DFT results

As2I2F11 (C2) / r2SCAN+D3(BJ) / average distance from the As site to its 6 nearest neighbors: 1.757 Å